DFT results

r2SCAN on r2SCAN+rVV10 geometries predicts that a freestanding ZrO<sub>2</sub> membrane with (010) faces and 6 cation layers, derived from the monoclinic P21/c polymorph (with 4 H2O taken up on each face per 27 Å² cell) (remark: not checked against measurements; some molecules are loosely bound and turn easily; sensitive to the arrangement of H) has a magnitude of the vacuum-level offset between the two faces of 0.02 eV.

HSE06 on r2SCAN+rVV10 geometries predicts that a freestanding HfO<sub>2</sub> membrane with (010) faces and 6 cation layers, derived from the polar oIII polymorph (Pca2_1) (polar axis c, with 1 × (O replaced by NH) on each face per 26 Å² cell) (remark: not checked against measurements; sensitive to the arrangement of H) has a magnitude of the vacuum-level offset between the two faces of 0.00 eV and a change in ionization potential relative to the bare film (from the bulk VBM, averaged over both surfaces) of -0.85 eV.

PBEsol on r2SCAN+rVV10 geometries predicts that a free-standing (001) film of 2 cation layers cut from tetragonal (P42/nmc) Hf0.5Zr0.5O2 (indexed on a 3.6 × 3.6 × 5.2 Å cell, Hf and Zr in alternate planes, with 2 H2O taken up on each face per 26 Å² cell) (remark: not checked against measurements; the film left that phase as it relaxed, and what it became depends on the search; sensitive to the arrangement of H) has a magnitude of the vacuum-level offset between the two faces of 0.01 eV.